the reactant complex of the gas-phase reaction MoOF4 + cyclo[OSiH2OSiH2] → MoO(OSiH2OSiH2F)F3 (singlet; second reactant: a molecular model of a siloxane ring of two Si; surface modeled: silica) was studied in ωB97X-D3(BJ), where its ΔS with respect to the free reactants at 298 K and 1 bar equals -143.4 J/(mol K) and its Hirshfeld charge of the first reactant fragment equals -0.12 e.
the krypton–ruthenium neutral-atom pair in isolation (lowest electronic state found, relative to the separated-atom limit) was studied in scalar-relativistic r2SCAN (remark: not checked against measurements), where its pair potential V(r) at r = 0.3 Å equals 9728.8 eV, its pair potential V(r) at r = 0.4 Å equals 4607.5 eV, its pair potential V(r) at r = 0.45 Å equals 3298.3 eV, its pair potential V(r) at r = 0.5 Å equals 2349.3 eV, its pair potential V(r) at r = 0.6 Å equals 1285.7 eV and its pair potential V(r) at r = 0.7 Å equals 766.8 eV.
Within r2SCAN, interstitial H in a stack of amorphous HfO2 and amorphous SiO2 between TiN(001) electrodes with 1.7 more O per nm² (2.3 Å from the electrode's outer plane at interface 2 (with the amorphous SiO2), 8.6×10¹³ per cm²) (remark: one site in one model; not checked against measurements) is found to have a defect formation energy, EF set by the metal electrode, μ from the total energy of the H2 molecule of 0.10 eV.
Within RPBE ΔSCF on r2SCAN+rVV10 geometries, a surface W atom (bonded to H and 10 W; level with the adsorbate-free surface's top heavy atom; one of 2 alike) beside the adsorbed product of the step aniline → NHPh* + H* (aniline dissociates at a bond to H) on adsorbate-free W(110) (adsorbed at a surface density of 0.88 × 10¹⁴ per cm²) (remark: its lab check passed, but had no case like this; the product may have lower forms) is found to have a W 4f7/2 core-electron binding energy (CEBE) from EF on a scale anchored to one measured line of 31.20 eV and a W 4f7/2 relative binding energy (substrate line set to zero) of -0.19 eV.
Within ωB97M-V/SMD//B3LYP-D4, water-induced Mo–O bond scission in aqueous MoO2(OH)-OMoO2OH (a molecular model of MoO3) (pure-water hydrolysis, 3 explicit water molecules added) (remark: this method missed its lab check; includes the metal's uptake of water; the metal may hold too few waters; forms with a further bridge, which can be much lower, were left out) is found to have a G_rel of the reactant complex (RC) at 25 °C, with the infinitely separated reactants set to zero of 11.7 kJ/mol and a Gibbs free energy of the product complex relative to the separated reactants at 25 °C of 25.4 kJ/mol.
Within r2SCAN+rVV10, the reaction F* + SiF3* → SiF4 (ligand's removal by a reducing agent's fragment; following SiF4 → SiF3* + F*; the grafted Si is bonded to three Ru of the surface) on adsorbate-free Ru(0001) (periodic surface cell, 1.01 nm²) (remark: not checked against measurements) is found to have a ΔE_rxn (separated products) of 0.46 eV, an energy of reaction to the adsorbed products (desorption not included) of 0.19 eV and an energy cost of desorbing the gaseous product from the surface of 0.27 eV.
chlorine transfer from adsorbed SiCl3 to the Si-terminated TiSi(210) surface (b < c < a setting) to form adsorbed SiCl2 was studied in RPBE//rev-vdW-DF2, where its energy barrier for the surface reaction from the adsorbed initial state equals 0.12 eV.
Within HSE06, the point defect Cu_Si in 4H-carborundum (4H polytype, charge 0, spin 3/2, on the hexagonal site of Si, about C3v symmetry, nucleus: C with 4 Si at 1.88 to 1.90 Å, 4.77 Å from the atom with the most spin, mean of 3 alike) is found to have an isotropic ¹³C hyperfine coupling constant of 3.38 MHz, a dipolar ¹³C hyperfine coupling constant T (A∥ = a_iso + 2T) of 1.09 MHz, a spin density integrated over the atom's Voronoi cell of 0.028 electrons, a site-projected net spin of s character (PAW sphere) of 0.002 electrons and a l = 1 component of the spin population in the atom's PAW sphere of 0.016 electrons.
Within HISS + transition-state theory with r2SCAN prefactors, H interstitial in amorphous In-Ga-O (In:Ga = 1:5) (simulation cell of 180 atoms, sample ID 2) (remark: a learned potential made the glass; the activation energy is too high, to judge by measurements) is found to have a log10 of the defect diffusion coefficient in cm²/s for charge state +1 at 100 °C of -19.1, a log10 of the defect diffusion coefficient in cm²/s for charge state +1 at 200 °C of -15.7, a log10 of the defect diffusion coefficient in cm²/s for charge state +1 at 300 °C of -13.4 and a log10 of the defect diffusion coefficient in cm²/s for charge state +1 at 400 °C of -11.8.
Within r2SCAN+rVV10, a shorted capacitor of polar (Pca21) Hf0.5Zr0.5O2 (111) between Pt(111) electrodes (6 cation planes thick, ordered alloy, fcc Pt strained to fit the film, abrupt single-domain model, polarization counted from cubic fluorite, polarized from bottom to top, with one O vacancy in the outermost layer at the top interface, one per 45 Å², neutral cell, planes counted from the interface that the polarization points away from) (remark: not checked against measurements; an electrode reconstructed) is found to have a DOS at the Fermi level in cation layer 1 of 0.033 per eV per cation, a DOS at the Fermi level in cation layer 2 of 0.0021 per eV per cation, a DOS at the Fermi level in cation layer 3 of 0.00012 per eV per cation, a DOS at the Fermi level in cation layer 4 of 0.00015 per eV per cation, a DOS at the Fermi level in cation layer 5 of 0.0029 per eV per cation and a DOS at the Fermi level in cation layer 6 of 0.054 per eV per cation.
A H_i-B_Si pair in low quartz (silicon(IV) oxide) (charge -1, spin 1/2, about C1 symmetry, nucleus: O with 2 Si at 1.60 to 1.61 Å, 2.38 Å from the atom with the most spin) was studied in HSE06 (remark: this charge is never the stable one), where its l = 1 component of the spin population in the atom's PAW sphere equals 0.014 electrons.
Within r2SCAN on HSE06 geometries, a V_Si-Zn_Si pair in elemental silicon-I (charge -1, spin 1/2, about Cs symmetry, nucleus: Si with 4 Si at 2.36 to 2.38 Å, 4.01 Å from the atom with the most spin) (remark: the isotropic part lacks core polarization) is found to have a ²⁹Si Fermi contact term of -14.3 MHz and a b(²⁹Si) (A∥ = a + 2b) of -2.01 MHz.
the aqueous cleavage of the Zn-O bond of Zn(OH)(H2O)2-OSn(OH)3 (a cluster model of an oxide of In, Ga, Zn or Sn, such as IGZO or ITO) by HF2⁻ (3 further explicit waters, etchant at 1 mol/L, a path on which the metal first binds the new group) was studied in r2SCAN-D4/SMD//B3LYP-D4 (remark: this method missed its lab check; the metal has fewer neighbors than in many solids, so may react far more easily than its film; the metal may hold too few waters; ωB97M-V's barriers on metals are below measured ones; forms with a further bridge, which can be much lower, were left out), where its Gibbs energy of activation at 25 °C taken as the largest increase from the reactants or any preceding minimum equals 34.3 kJ/mol and its log10 of the Eyring rate constant per bond (s⁻¹) at 25 °C and 1 M etchant equals 6.8.
A Zn atom (bonded to 4 O; 2.98 Å from the defect) at an O vacancy (charge 0; the missing O was bonded to 1 In and 2 Ga; nearest metals Ga at 1.6 Å, Ga at 1.8 Å, In at 2.3 Å, Zn at 2.9 Å and Zn at 3.0 Å) in amorphous InGaZnO4 was studied in r2SCAN (remark: not checked against measurements; a learned potential made the glass; with the core hole its sign may differ), where its initial-state zinc 1s core-electron binding energy minus its mean value in the film without defects equals 0.32 eV and its ΔEB(Zn 1s, initial state) with respect to the same site in the defect-free cell equals 0.26 eV.
Off-center N_Si in calcium disilicide (space group R-3m) (6c silicon site, first neighbor another silicon atom 2.43 Å away) was studied in r2SCAN + defect scattering theory (remark: not checked against measurements; a host atom left its site as it relaxed), where its Tr(Δρ0)/(3c) (c → 0) equals 29.8 μΩ cm per at.%, its dρ_0,a/dc (c → 0) equals 25.5 μΩ cm per at.% and its Δρ0,c per at.% in the dilute limit equals 38.3 μΩ cm per at.%.
A Zn atom (neighbours O at 1.90, 2.09, 2.11 and 2.43 Å; H at 1.67 Å; nearest metal In at 2.94 Å; 1.67 Å from the defect) at an O vacancy holding one H (charge -1; as H on metal; the missing O was bonded to 1 In and 2 Ga; nearest metals Ga at 1.5 Å, Ga at 1.7 Å, In at 2.7 Å, Zn at 3.1 Å and In at 3.5 Å) in amorphous multicomponent oxide with In, Ga and Zn cations in a mole ratio of 1:3:2 was studied in LAK on r2SCAN geometries (remark: such values missed their lab check; a learned potential made the glass; metals trap two of the electrons, and in HSE06 such forms are almost never as stable as charge +1), where its ⁶⁷Zn quadrupole coupling C_Q (eQV_zz/h) equals -33.4 MHz and its quadrupolar asymmetry parameter ηQ equals 0.38.
Within ωB97M-V//ωB97X-D3(BJ), the gas-phase oxidative addition RhH(CO)3 + H2 → RhH3(CO)3 (remark: this method missed its lab check on activation energies; a lower saddle may exist) is found to have a TS enthalpy at 298 K relative to separated reactants (singlet pathway, step 2 of 2) of 1.6 kJ/mol.
Within r2SCAN+rVV10//rev-vdW-DF2, the sublimation Zr2(dmap)2(OiPr)6(s) → Zr2(dmap)2(OiPr)6(g) (molecular crystal, P-1, Z = 2 (primitive cell), ordered model of the disordered structure) (remark: the same calculation in rev-vdW-DF2 missed its lab check on differences between like compounds) is found to have a ΔE_sub (static, no vibrations) of 171.1 kJ/mol and an enthalpy of sublimation at 298 K, estimated as the static sublimation energy minus 2RT of 166.2 kJ/mol.
Within r2SCAN, Cu substitution for Si at the (101) TB in MnP-type NiSi (one Si atom replaced by solute per 1.01 nm² of GB, 3.2 Å from the boundary plane) (remark: not checked against measurements) is found to have a segregation energy from substitutional solution in the NiSi bulk (negative when the solute is bound) of -0.11 eV.
Within r2SCAN+rVV10, a cubic-derived (Fm-3m) ZrO2 (100) film with 2 layers of metal ions and vacuum on both sides (clean surface, symmetry-constrained) (remark: not checked against measurements; keeps its phase only while its symmetry is held) is found to have a surface energy per unit area (mean of both faces) of 3.08 J/m², an E_rel (reference: bulk monoclinic P21/c) of 2618.5 meV per cation, an excess energy over the most stable geometry identified for the same slab of 1331 meV per cation and an unsigned vacuum potential jump ΔV_vac between opposite faces of 0.00 eV.
Within HSE06-D3(BJ)//r2SCAN+rVV10, the reaction O-H* + HfCp2Me2 → O-Hf(C5H5)2Me* + CH4 (HfCp2Me2 = bis(cyclopentadienyl)dimethylhafnium) on W native oxide, modeled as a-WO3 with 4.1 OH/nm² (simulation cell cross-section 1.46 nm²) (remark: r2SCAN+rVV10 missed its lab check on barriers; a lower path may exist; one patch of a glass that a learned potential made) is found to have an energy barrier with respect to the adsorbed state of -0.09 eV and a transition-state energy relative to the separated reactants of -0.96 eV.
A Cl atom (in Cl3Zr; bonded to Zr, and to Hf of the surface; Cl-Zr 2.53 Å, Cl-surface Hf 2.69 Å) of the adsorbed product of the step O-H* + ZrCl4 → O-ZrCl3* + HCl on hydroxylated monoclinic HfO2(-111), with 2.3 terminal OH and 2.3 bridging OH per nm² (coverage 0.76 per nm²) was studied in r2SCAN ΔSCF on r2SCAN+rVV10 geometries (remark: not checked against measurements; the product may have lower forms), where its Cl 2p3/2 core-electron binding energy shift (ΔCEBE) relative to Cl bound to Zr in an isolated ZrCl4 molecule equals -2.13 eV, its Cl 2p3/2 initial-state shift vs. Zr-bound Cl in ZrCl4(g) equals -0.95 eV and its electronic relaxation part of the chlorine 2p3/2 XPS shift, referenced to Cl attached to Zr in ZrCl4 vapour equals -1.18 eV.
Si DB with Si_2O backbonding near the HfO2/Si(001) interface (0.5 Å beneath the top (001) surface of Si in contact with HfO2, interface 1) was studied in TASK (remark: one site in one model; the same calculation in HSE06 failed its lab check), where its effective correlation energy U_eff at charge state 0 equals 0.94 eV.
tetragonal Hf0.5Zr0.5O2:Ge (P42/nmc, Ge at 3.12% of cations) (zero stress, one Zr16Hf15GeO64 special quasirandom structure (SQS)) was studied in r2SCAN+rVV10, where its mass density equals 8.180 g/cc and its effective polar phonon frequency equals 196 cm^-1.
Within PBEsol on rescaled r2SCAN geometries, an unsupported (111) film with a thickness of 3.11 nm, made of iridium (space group Fm-3m) (thickness 14 ML, temperature 300 K, current direction [10-1]) (remark: not checked against measurements) is found to have a ballistic electrical conductance per unit width with a rigid -0.2 eV shift of the Fermi level of 70.6 G₀/nm, a ballistic electrical conductance per unit width with a rigid -0.1 eV shift of the Fermi level of 70.5 G₀/nm, a ballistic electrical conductance per unit width with a rigid +0.1 eV shift of the Fermi level of 70.4 G₀/nm and a ballistic electrical conductance per unit width with a rigid +0.2 eV shift of the Fermi level of 68.8 G₀/nm.
the bond scission of adsorbed Co(CO)3(NO) that gives Co(CO)2(NO)* and CO* on the Si-terminated (111) surface of CoSi2 was studied in rev-vdW-DF2 (remark: the saddle is mainly another motion than the bond's breaking; a reactant or product has no intact minimum), where its Co-C separation at the saddle point for the dissociating bond equals 1.90 angstrom, its absolute value of the transition-state imaginary frequency, frozen slab equals 54 cm^-1, its transition-state net Bader charge of the adsorbate equals -0.32 e and its ZPE correction to Ea,fwd equals -0.04 eV.
Within DD-PBE0, O interstitial in amorphous In-Ga-O (In:Ga = 3:1) (site hosting a peroxo group at defect charge 0, each O bound to two In (2.12, 2.24 Å for one and 2.20, 2.28 Å for the other), Fermi level at the bottom of the conduction band, with respect to 1/2 O2) (remark: a learned potential made the glass; not checked against measurements, and a related check on crystals missed; a single hole may be bound too weakly; one site in one model) is found to have a charged-state formation energy (q = -1) of 0.56 eV.
Within r2SCAN, an O atom (bonded to 3 In and 1 Zn; 3.76 Å from the defect) at interstitial H (charge -1; as a hydroxyl; nearest metals In at 2.4 Å, Zn at 2.5 Å, In at 2.6 Å, Zn at 2.6 Å and Ga at 3.5 Å) in amorphous multicomponent oxide with In, Ga and Zn cations in a mole ratio of 1:1:4 (remark: such values missed their lab check; a learned potential made the glass; it may ionize in a larger cell; metals trap two of the electrons, and in HSE06 such forms are almost never as stable as charge +1) is found to have a C_Q (e²qQ/h) of ¹⁷O of -2.57 MHz and a quadrupolar asymmetry parameter ηQ of 0.57.
An O atom (bonded to 2 In and 2 Zn; 3.03 Å from the defect) at an O vacancy holding one H (charge +1; as H on metal; the missing O was bonded to 1 In and 3 Zn; nearest metals Zn at 2.0 Å, Zn at 2.0 Å, In at 2.4 Å, Zn at 2.4 Å and Zn at 3.2 Å) in a-In-Zn-O (cation ratio In:Zn = 1:3) was studied in r2SCAN (remark: not checked against measurements; a learned potential made the glass; without the cell's charged background, about 0.2 eV higher per unit of positive charge; with the core hole its sign may differ), where its initial-state oxygen 1s core-electron binding energy minus its mean value in the film without defects equals 0.25 eV and its ΔEB(O 1s, initial state) with respect to the same site in the defect-free cell equals 0.17 eV.
The band of the O-Si stretch of SiH2 bonded to Cl and O (one mode per cell) at the reacting site after the step O-H* + SiH2Cl2 → O-SiH2Cl* + HCl on surface-hydroxylated α-Al2O3(0001) with bridge-bonded OH at an areal density of 15.3 nm⁻² (supercell cross-section 1.4 nm²) was studied in PBEsol (remark: not checked against measurements; the product may have lower forms; rough, from few k-points), where its infrared intensity per cell, sum of the two in-plane polarizations equals 11 km/mol.
Within r2SCAN + T-matrix and Boltzmann transport, interstitial H in diamond-cubic Ge (space group Fd-3m) (charge +1, no free-carrier scattering, 1e20 defects/cm³) (remark: this method missed its lab check on dopants that give free carriers; rough, as an atom is too loosely held to be harmonic) is found to have an average inverse phonon lifetime due to defects at 0.5 THz of 0.0035 ns⁻¹, an average inverse phonon lifetime due to defects at 1 THz of 0.059 ns⁻¹, an average inverse phonon lifetime due to defects at 1.5 THz of 0.73 ns⁻¹, an average inverse phonon lifetime due to defects at 2 THz of 35 ns⁻¹, an average inverse phonon lifetime due to defects at 3 THz of 13 ns⁻¹ and an average inverse phonon lifetime due to defects at 4 THz of 3.9 ns⁻¹.
The reaction N-H* + Hf(NMe2)4 → N-Hf(NMe2)3* + HNMe2 (Hf(NMe2)4 = tetrakis(dimethylamido)hafnium) on β-Si3N4(0001) with 6.0 OH and 6.0 NH per nm² (1.50 nm² cell, gas at 10 Pa) was studied in transition-state theory on ωB97M-V//r2SCAN+rVV10 (remark: r2SCAN+rVV10 missed its lab check on sticking probabilities; an upper limit; from a constrained structure, not a true saddle; other bonds change too; the final products' energy is unknown; the product isn't quite the equation's; the slab has a lower form; with estimated vibrations), where its common logarithm of the net per-site reaction rate in s⁻¹ at 150 °C, competition from other reactions ignored equals 1.1, its common logarithm of the net per-site reaction rate in s⁻¹ at 250 °C, competition from other reactions ignored equals 0.3, its common logarithm of the net per-site reaction rate in s⁻¹ at 350 °C, competition from other reactions ignored equals -0.2 and its common logarithm of the net per-site reaction rate in s⁻¹ at 450 °C, competition from other reactions ignored equals -0.5.